First-principles data

When an isolated Na atom on a single WS2 layer is calculated with DFT (PBEsol) (remark: the same calculation in r2SCAN+rVV10 missed its lab check on metal adatoms), the energy of adsorption from the free atom (negative for stable adsorption) is -0.844 eV.

We ran ωB97M-V//ωB97X-D3(BJ) on the gas-phase protolysis SiH(N(CH3)2)3 + PH3 → CH3N(CH3)SiH(PH2)N(CH3)CH3 + HN(CH3)2 and found that its enthalpy of reaction at 298 K is 57.1 kJ mol⁻¹, its ΔG of reaction at 100 °C and 1 bar is 44.4 kJ mol⁻¹, its ΔG of reaction at 200 °C and 1 bar is 40.8 kJ mol⁻¹, its ΔG of reaction at 300 °C and 1 bar is 37.1 kJ mol⁻¹ and its ΔG of reaction at 400 °C and 1 bar is 33.4 kJ mol⁻¹.

We ran rev-vdW-DF2 on the band of the Si-N stretch of NH2 bonded to Si (mixed with the rock of NH2 bonded to Si; one mode per cell) at the reacting site after the step N-MoCl4* + NH3 → N-MoCl3(NH2)* + HCl (earlier: MoCl5 binds at N-H and loses Cl as HCl; one surface proton had also moved) on (0001) surface of β-Si3N4 bearing 6.0 NH2 and 6.0 NH per square nanometer (lateral cell size 1.5 nm²) (remark: such values missed their lab check in r2SCAN+rVV10; the product may have lower forms) and found that its harmonic vibrational wavenumber ν̃ is 876 cm^-1.

We ran HSE06 hybrid DFT on a pair made of a tellurium-for-arsenic substitution and a gallium-site vacancy in GaAs (gallium arsenide) (charge 0, spin 1, about C3v symmetry, nucleus: Ga with 4 As at 2.44 to 2.47 Å, 2.44 Å from the atom with the most spin, mean of 3 alike) (remark: the ground state is unsure; probably depends on the cell's size; the isotropic part lacks core polarization) and found that its principal value of A(⁶⁹Ga) closest to zero is -21.3 MHz, its intermediate-magnitude principal value of the ⁶⁹Ga hyperfine tensor is -24.1 MHz and its largest-magnitude principal value of the ⁶⁹Ga hyperfine tensor is -25.5 MHz.

When In on C's site in WC (space group P-6m2) (rich limits set by the pure elements or spontaneous vacancies, ignoring other compounds) is calculated with PBEsol on r²SCAN geometries (remark: not checked against measurements), the dissolution energy of In from bulk In (W-rich) is 10.27 eV and the dissolution energy of In from bulk In (C-rich) is 10.76 eV.

When an O atom (bonded to 3 In; 3.51 Å from the defect) at an O vacancy holding one H (charge -1; as H on metal; the missing O was bonded to 3 In; nearest metals In at 1.9 Å, In at 2.0 Å, In at 3.4 Å, In at 3.5 Å and Zn at 3.5 Å) in amorphous In-Zn-O with In:Zn = 5:1 is calculated with r2SCAN meta-GGA (remark: not checked against measurements; a learned potential made the glass; it may ionize in a larger cell; metals trap two of the electrons, and in HSE06 such forms are almost never as stable as charge +1; without the cell's charged background, about 0.2 eV higher per unit of positive charge; with the core hole its sign may differ), the initial-state O 1s core-level binding energy shift relative to the O average in the defect-free film is -0.06 eV and the initial-state O 1s core-level binding energy shift relative to the same atom in the defect-free structure is -0.01 eV.

We ran ωB97M-V//ωB97X-D3(BJ) on gaseous Mo(NH2NH)CpCl2 and found that its singlet–triplet gap (ES − ET) is 22.4 kJ mol⁻¹.

When the band of the bend of OH bonded to Si (mixed with the Si-O stretch of OH bonded to Si; one mode per cell) at the reacting site after the step O-MoCl4* + N2H4 → O-MoCl3(NHNH2)* + HCl (earlier: MoCl5 binds at O-H and loses Cl as HCl) on α-cristobalite SiO2(101) slab bearing 4.9 single silanols (≡Si-OH) per square nanometer of surface (lateral cell size 1.6 nm²) is calculated with rev-vdW-DF2 (remark: such values missed their lab check in r2SCAN+rVV10; the product may have lower forms), the harmonic vibrational wavenumber ν̃ is 880 cm^-1.

When a copper-for-boron substitution in cubic boron nitride (1 × 10²⁰ cm⁻³ defects in the -1 charge state, 1 unpaired electron each, excluding scattering by free carriers) is calculated with HSE06 (partly with r²SCAN force constants) + T-matrix and Boltzmann transport (remark: the same calculation in r2SCAN missed its lab check on dopants that give free carriers; leaves out scattering by the defect's spin or reorientation; rough, as its electronic state depends on the k-points; the force constants are rough), the lattice thermal conductivity at 300 K with defect scattering from the mass difference only is 392 W m⁻¹ K⁻¹.

We ran CCSD(T)//PBE0-D3(BJ) on the gas-phase reaction CrCp2 + H2O → CrCp(OH) + CpH (remark: not checked against measurements; a ground state's spin is unsure; the program warned about an electronic state) and found that its reaction enthalpy at 298 K is 123.1 kJ mol⁻¹.

When an O atom (bonded to 1 H at 0.97 Å and 1 In at 2.09 Å with an angle of 106°; bonded to the added H; 2.6 Å into the amorphous InGa3Zn2O8 from the interface) at a Ga vacancy with added 3 H (charge 0; 2.5 Å into the amorphous InGa3Zn2O8 from the interface) in a stack of HfO2 on InGa3Zn2O8 (both amorphous) is calculated with PBEsol ΔSCF on HSE06 geometries (remark: atoms' shifts narrowly missed their lab check; one small model of the interface), the oxygen 1s binding energy minus its average over the interior of the amorphous InGa3Zn2O8 lacking the defect is 0.22 eV, the O 1s binding energy shift due to initial-state effects, relative to the line averaged over the interior of the amorphous InGa3Zn2O8 before the defect is introduced is -0.37 eV and the total minus initial-state O 1s BE shift, both measured from the mean line inside the amorphous InGa3Zn2O8 with the defect absent is 0.59 eV.

We ran ωB97X-D3(BJ) on the gas-phase ligand exchange Ru(CH3)Cp(CO)2 + GeH4 → RuHCp(CO)2 + GeH3CH3 and found that its entropy change at 298 K and 1 bar from the separated reactants to the singlet activated complex of step 2 of 2 is -153.0 J/(mol K) and its zero-point correction to the barrier measured from the separated reactants for step 2 of 2 on the singlet pathway is 4.3 kJ mol⁻¹.

When monoclinic Hf0.75Zr0.25O2 (P21/c) alloyed with Ge at 3.12% of the metal sites (fully relaxed Hf23Zr8GeO64 supercell, one special quasi-random structure) is calculated with r2SCAN meta-GGA, the mean strain-clamped static permittivity, electronic plus ionic is 18.4, the smallest principal value of εr^S (static) is 15.4, the intermediate principal clamped static permittivity ε^S is 18.9 and the largest eigenvalue of the static dielectric tensor at fixed strain is 21.0.

We ran rev-vdW-DF2 on CHOH on (CH3)3CN/Mo(321) at a precoverage of 3.0 (CH3)3CN/nm² (simulation cell of 1.67 nm² in the surface plane) (remark: the layer rearranges into a lower form than its reference; the search may have missed a lower arrangement of the layer) and found that its smallest bond length between C of the adsorbate and Mo of the surface is 2.14 Å, its smallest bond length between H of the adsorbate and Mo of the surface is 1.91 Å, its smallest bond length between O of the adsorbate and Mo of the surface is 2.36 Å, its d_C–H of the adsorbed species is 1.27 Å, its d_C–O of the adsorbed species is 1.47 Å and its d_O–H of the adsorbed species is 0.98 Å.

We ran RPBE//rev-vdW-DF2 on the elementary step CH3CH* → CH3C* + H* at the Al/Ru-terminated (110) surface of RuAl (remark: the saddle is mainly another motion than the bond's breaking) and found that its forward barrier Ea,fwd, referenced to the adsorbed reactant is 0.06 eV.

We ran HISS + one-dimensional multiphonon theory with HSE06 coupling on Zr on Hf's site next to Zr on Hf's site in monoclinic HfO2 (space group P21/c) (net spin 0 μB at charge 0 and 1 μB at charge -1) (remark: such values missed their lab check badly, and real capture can be far faster) and found that its σn(T = 300 K) for direct multiphonon capture of an electron at a defect of charge 0 is 8.5e-15 cm².

We ran r2SCAN meta-GGA on a Ga atom (with a share of the trapped electrons; neighbours O at 1.93, 1.94 and 1.94 Å; nearest metal Ga at 2.42 Å; 5.1 Å from the defect) at an O vacancy holding one H (charge -1; as H on metal; the missing O was bonded to 2 Ga; nearest metals Ga at 1.9 Å, Ga at 2.3 Å, Zn at 2.6 Å, Ga at 2.9 Å and Zn at 3.0 Å) in In-Ga-Zn oxide (amorphous, 1:4:1 metal atomic ratio) (remark: not checked against measurements; a learned potential made the glass; metals trap two of the electrons, and in HSE06 such forms are almost never as stable as charge +1; without the cell's charged background, about 0.2 eV higher per unit of positive charge; with the core hole its sign may differ) and found that its initial-state Ga 1s core-level binding energy shift relative to the Ga average in the defect-free film is 0.18 eV and its initial-state Ga 1s core-level binding energy shift relative to the same atom in the defect-free structure is -0.19 eV.

We ran r2SCAN meta-GGA on Ni2Si (dinickel silicide) (space group No. 62) (isostructural with Co2Si, axes chosen so that b < a < c, pulled parallel to [001], only the axial stress nonzero) and found that its stored elastic energy at 15% elongation is 98.7 meV per atom, its stored elastic energy at 17.5% elongation is 122.1 meV per atom, its stored elastic energy at 18.3% elongation is 129.8 meV per atom, its stored elastic energy at 18.8% elongation is 134.0 meV per atom and its stored elastic energy at 19.1% elongation is 137.0 meV per atom.

When an ordered monolayer of the alkyne C8H6 (R-C≡CH → RCC* + ½ H2, R = phenyl) on bare Ta(110) substrate (packing density 5.21 molecules/nm², 2 per supercell) is calculated with r²SCAN+rVV10 on rev-vdW-DF2 geometries (remark: this kind of calculation missed its lab check; such changes were mostly too negative), the change in work function after coating (Δφ) is -0.93 eV.

We ran r²SCAN+rVV10 on a shorted capacitor of polar (Pca21) ZrO2 (111) between Ru(0001) electrodes (6 cation planes thick, hcp Ru strained to fit the film, abrupt single-domain model, polarization counted from cubic fluorite, with 1/2 H added for each outermost cation at its top interface, polarized toward the top interface) (remark: the same calculation in HSE06 missed its lab check) and found that its Φn (P pointing away from the interface) is 1.63 eV, its electron barrier height for polarization directed toward the interface is 1.73 eV, its hole injection barrier at the electrode from which the polarization points away is 2.77 eV and its EF − EV at the interface that the polarisation points towards is 2.67 eV.

When Mg on Al's site next to interstitial H in θ-Al2O3 (space group C2/m) (charge +1, spin 1/2, on the Al site with 6 O at a mean 1.93 Å, about C1 symmetry, nucleus: H with 1 O at 0.98 Å, part of the defect, 3.67 Å from the atom with the most spin) is calculated with r²SCAN on HSE06 geometries (remark: HSE06, which gave the structure, may spread the hole too far), the isotropic ¹H HFCC a_iso is 0.10 MHz, the T(¹H) (A∥ = A_iso + 2T) is 0.99 MHz and the spin-up minus spin-down electron count in the atom's Voronoi cell is 0.000 electrons.

We ran DD-RSH-CAM on a lithium-for-aluminum substitution in Al4Sb3As (space group No. 215) (ordered alloy) and found that its emission linewidth at 300 K for electron capture by the -1 charge state is 0.24 eV.

When gaseous LuF (name: lutetium monofluoride) is calculated with G0W0@ωB97X-D3(BJ)//ωB97X-D3(BJ) (remark: not checked against measurements), the binding energy of occupied level 7, counted from the highest, with levels of like energy grouped is 38.4 eV.

We ran TASK on a missing In atom near the HfO2/InAs(001) interface, In-terminated on the InAs side (3.5 Å into the InAs from interface 2, the lower cation-terminated (001) face of InAs against HfO2, at a site bonded to 4 As) (remark: one site in one model; one charge is only metastable; the defect moves or rebonds away from this site; the same calculation in HSE06 missed its lab check) and found that its defect transition level (+1/0) above EV of InAs is 1.07 eV.

When Sc on Si's site next to interstitial O in 4H-SiC (space group P63mc) (4H polytype, charge +1, spin 1, on the quasi-cubic site of Si, about C1 symmetry, nucleus: Sc with 1 O at 2.03 Å and 5 C at 2.08 to 2.63 Å, part of the defect, 2.48 Å from the atom with the most spin) is calculated with PBEsol on HSE06 geometries (remark: transition-metal guests' couplings missed their lab check; the ground state is unsure; the orbital term is left out, and may be large), the scandium-45 isotropic hyperfine constant is -15.0 MHz and the anisotropic hyperfine constant b of ⁴⁵Sc (A∥ = a + 2b) is 12.6 MHz.

We ran r²SCAN+rVV10 on polar orthorhombic (Pca21) ZrO2 with Er on 6.25% of the cation sites and compensating vacancies on 1.56% of the O sites ((111) film at 0% biaxial strain, one quasi-random Zr30Er2O63 cell) and found that its mean O bond length is 2.147 Å.

We ran transition-state theory on RPBE with PBEsol's prefactor on one Au adatom at the A step of Ti(0001), the step with a square microfacet (remark: the same calculation in r2SCAN+rVV10 missed its lab check on barriers) and found that its interlayer mass-transport rate per path, hopping mechanism, downward, at 25 °C is 310000 s⁻¹, its interlayer mass-transport rate per path, hopping mechanism, downward, at 100 °C is 6.8e+06 s⁻¹, its interlayer mass-transport rate per path, hopping mechanism, downward, at 250 °C is 2.3e+08 s⁻¹ and its interlayer mass-transport rate per path, hopping mechanism, downward, at 400 °C is 1.6e+09 s⁻¹.

When a pair made of a nitrogen-for-oxygen substitution and a nitrogen-for-oxygen substitution in MgO (magnesium oxide) (minimum-energy configuration at every charge state) is calculated with r2SCAN meta-GGA (remark: not checked against measurements), the (+2/+3) CTL above the VBM is 0.55 eV, the pressure coefficient of the (+3/+2) charge transition level with respect to the valence band edge is -47 meV/GPa and the pressure coefficient of EC − ε(+3/+2) is 109 meV/GPa.

When Cl on Se's site next to Mo on W's site in 2H-WSe2 (space group P63/mmc) (2H polytype, at the measured lattice, charge +1, Cs symmetry, local vibrational mode: the only one) is calculated with RPBE, the ω_harm is 324 cm^-1.

When gaseous Ge(NMe2)2 (name: bis(dimethylamido)germanium) is calculated with binary-encounter-Bethe (BEB) theory on G0W0 levels//ωB97X-D3(BJ) (remark: not checked against measurements), the electron energy E_max at peak ionization cross section is 70 eV.

When the reaction Al(N(CH3)2)(EtCp)* → Al(N(CH3)2)* + (EtCp)* on Al-terminated Ni2Al3(10-11) is calculated with RPBE//rev-vdW-DF2, the forward barrier Ea,fwd, referenced to the adsorbed reactant is 0.57 eV.

We ran ωB97X-D3(BJ) on the transition state for the gas-phase protolysis reaction SiF4 + PH3 → PH2SiF3 + HF (singlet pathway) and found that its imaginary frequency ν‡ (absolute value) is 1210 cm^-1 and its Hirshfeld fragment charge (first reactant) is -0.33 e.